Calculated properties

Compound	Symmetry	Functional	Remark	Result
YAg2In	Fm-3m	RPBE + Boltzmann transport with electron-phonon scattering	the same calculation in r2SCAN missed its lab check	electron-phonon resistivity ρ_e-ph at T = 295 K 22.5 μΩ·cm; electron mean free path λ at 295 K, from the ρλ product and the phonon-limited resistivity 7.29 nm
LiPt7	Fm-3m	RPBE + Boltzmann transport	the same calculation in r2SCAN missed its lab check	electron-phonon resistivity ρ_e-ph at T = 295 K 11.6 μΩ·cm; electron-phonon resistivity ρ_e-ph at T = 373 K 14.7 μΩ·cm; electron-phonon resistivity ρ_e-ph at T = 673 K 25.5 μΩ·cm
body-centered cubic K	-	r2SCAN + Boltzmann transport with electron-phonon scattering	-	electron-phonon resistivity ρ_e-ph at T = 295 K 3.38 μΩ·cm; electron mean free path λ at 295 K, from the ρλ product and the phonon-limited resistivity 67.8 nm
AlB2-type TaB₂	P6/mmm, hexagonal	r2SCAN + SOC + Boltzmann transport	the same calculation in r2SCAN missed its lab check; the phonons aren't converged	a-axis phonon-limited resistivity at 295 K 13.0 μΩ·cm; ρ_ph along the c axis at 295 K 12.2 μΩ·cm; orientationally averaged phonon-limited resistivity at 295 K 12.7 μΩ·cm
cubic RhZn	Pm3̄m, cubic	PBEsol + Boltzmann transport	the same calculation in r2SCAN missed its lab check	electron-phonon resistivity ρ_e-ph at T = 295 K 5.03 μΩ·cm; electron-phonon resistivity ρ_e-ph at T = 373 K 6.44 μΩ·cm; electron-phonon resistivity ρ_e-ph at T = 673 K 11.6 μΩ·cm
AuIn2	Fm-3m	RPBE + Boltzmann transport with electron-phonon scattering	the same calculation in r2SCAN missed its lab check	electron-phonon resistivity ρ_e-ph at T = 295 K 9.77 μΩ·cm; electron mean free path λ at 295 K, from the ρλ product and the phonon-limited resistivity 12.4 nm
CaCu4In	F-43m	PBEsol + Boltzmann transport	the same calculation in r2SCAN missed its lab check	electron-phonon resistivity ρ_e-ph at T = 295 K 13.3 μΩ·cm; electron-phonon resistivity ρ_e-ph at T = 373 K 17.0 μΩ·cm; electron-phonon resistivity ρ_e-ph at T = 673 K 31.3 μΩ·cm
B2 RhBe	-	RPBE + Boltzmann transport	the same calculation in r2SCAN missed its lab check	electron-phonon resistivity ρ_e-ph at T = 295 K 6.61 μΩ·cm; electron-phonon resistivity ρ_e-ph at T = 373 K 8.55 μΩ·cm; electron-phonon resistivity ρ_e-ph at T = 673 K 15.1 μΩ·cm
NiAs-type IrSb	-	r2SCAN + Boltzmann transport with electron-phonon scattering	this method missed its lab check; the lattice has imaginary phonons at 295 K in one or more functionals	a-axis phonon-limited resistivity at 295 K 20.4 μΩ·cm; ρ_ph along the c axis at 295 K 29.3 μΩ·cm; phonon-limited ρ (295 K, from direction-averaged σ) 22.7 μΩ·cm; electron mean free path λ at 295 K, from the ρλ product and the phonon-limited resistivity 4.30 nm
gamma-TiH	P4₂/mmc, tetragonal	RPBE + Boltzmann transport with electron-phonon scattering	the same calculation in r2SCAN missed its lab check; the lattice has imaginary phonons at 295 K in one or more functionals	a-axis phonon-limited resistivity at 295 K 60.9 μΩ·cm; ρ_ph along the c axis at 295 K 20.4 μΩ·cm; phonon-limited ρ (295 K, from direction-averaged σ) 36.7 μΩ·cm; electron mean free path λ at 295 K, from the ρλ product and the phonon-limited resistivity 3.91 nm
NiAs-type PtBi	P6₃/mmc, hexagonal	RPBE + Boltzmann transport with electron-phonon scattering	the same calculation in r2SCAN missed its lab check	a-axis phonon-limited resistivity at 295 K 11.1 μΩ·cm; ρ_ph along the c axis at 295 K 16.5 μΩ·cm; phonon-limited ρ (295 K, from direction-averaged σ) 12.5 μΩ·cm; electron mean free path λ at 295 K, from the ρλ product and the phonon-limited resistivity 8.11 nm
cubic ZrN	-	r2SCAN + SOC + Boltzmann transport	the same calculation in r2SCAN missed its lab check; the phonons aren't converged	electron-phonon resistivity ρ_e-ph at T = 295 K 14.3 μΩ·cm; electron-phonon resistivity ρ_e-ph at T = 373 K 19.2 μΩ·cm; electron-phonon resistivity ρ_e-ph at T = 673 K 37.0 μΩ·cm